First-principles data

Formula	Symmetry	Case	Theory	Remark	Result
C20H10N2	P-1, No. 2	under 3 GPa pressure	r2SCAN+D3(BJ)	-	directionally averaged hole effective mass (harmonic mean) 2.273 m₀
Rb2CaMgSb2	P-4m2, No. 115	in the Rb2CaMgBi2 lattice	r²SCAN	doubtful	directionally averaged hole effective mass (harmonic mean) 0.908 m₀
Bi3NbO7	C2221	+2.4% biaxial strain in the (010) plane	TM	-	directionally averaged hole effective mass (harmonic mean) 1.423 m₀
Cs2Li4MoO6	P-3m1, No. 164	-	GGA-PBEsol	-	directionally averaged hole effective mass (harmonic mean) 1.983 m₀
monoclinic In2Ge2O7	-	[001], [010] shear strain component = +3%	r2SCAN-L	-	directionally averaged hole effective mass (harmonic mean) 1.299 m₀; strain energy Es 2.309 meV per atom; shear stress τ 1.925 GPa
C18H10Cl2Sb2	P21/c, No. 14	-	rVV10	-	directionally averaged hole effective mass (harmonic mean) 2.362 m₀
BaSrPb4O6	Amm2, No. 38	in the BaSrSn4O6 lattice	rSCAN	-	directionally averaged hole effective mass (harmonic mean) 0.638 m₀
OCl2	I41/amd, No. 141	under 2 GPa pressure	GLLB-SC	doubtful	directionally averaged hole effective mass (harmonic mean) 2.648 m₀